First-principles data

| crystal | symmetry | system | theory | remark | result |
|---|---|---|---|---|---|
| HgAcO6I | #149 | neutral F interstitial (F_i), supercell size: 27 atoms | TASK | doubtful | net spin moment of the cell 0.018 μB; largest spin moment on one atom 0.010 μB |
| InGaSe2 | P-6m2 | Mg substituting for Ga (next to 1 In and 3 Se), 1 in 12 | r2SCAN+rVV10 | doubtful: the moment doesn't fit the electron count, so bands are partly filled on this k-mesh | net spin moment of the cell 0.777 μB; largest spin moment on one atom 0.097 μB |
| Ba2YTaO6 | I4/m | Ca substituting for Y, 1 in 4 | r2SCAN+D3(BJ) | - | net spin moment of the cell 0.993 μB; largest spin moment on one atom 0.064 μB |
| bis(hydrazine)manganese(II) chloride | #12 | neutral Mn antisite on the Cl site (Mn_Cl), supercell size: 30 atoms | r2SCAN | - | net spin moment of the cell 14 μB; largest spin moment on one atom 4.419 μB |
| Nb3Ta4N7 | #187 | C incorporated on the N sublattice (C_N) (site 4 of 4), 3.57% C doping | r2SCAN | doubtful | net spin moment of the cell 0.124 μB; largest spin moment on one atom 0.007 μB |
| CuRaB2O5 | #5 | neutral B vacancy defect (Vac_B), supercell size: 27 atoms | r2SCAN+rVV10 | - | net spin moment of the cell 4 μB; largest spin moment on one atom 0.808 μB |
| wurtzite-stannite CdCu2SiS4 | - | As incorporated on the Si sublattice (As_Si), substitution level 1/4 | r2SCAN+rVV10 | - | net spin moment of the cell 0.995 μB; largest spin moment on one atom 0.136 μB |
| InCu2ScO4 | #166 | neutral interstitial O (O_i), supercell size: 32 atoms | LAK | doubtful | net spin moment of the cell 2 μB |
| ordered Cd0.2Zn0.8S | #8 | neutral H interstitial (H_i), supercell size: 30 atoms | TASK | - | net spin moment of the cell 1 μB; largest spin moment on one atom 0.220 μB |
| NaNbO3 | R3c | neutral O vacancy, 40-atom cell | HSE12 | doubtful | net spin moment of the cell 2 μB |
| Gd2SrO4 | #227 | Pb incorporated on the Sr sublattice (Pb_Sr), substitution level 1/4 | PBEsol | - | net spin moment of the cell 56 μB; largest spin moment on one atom 6.851 μB |
| Ba2H3Br | #164 | O incorporated on the H sublattice (O_H) (12-fold site), 16.7% O doping | LDA (VWN) | doubtful: the moment doesn't fit the electron count, so bands are partly filled on this k-mesh | net spin moment of the cell 0.838 μB; largest spin moment on one atom 0.461 μB |